DFT results

compound  space group  case  theory  formation energy [eV]
TiIrGe  No. 62  neutral C interstitial defect, 24-atom supercell, referenced to the pure elements  r2SCAN  1.59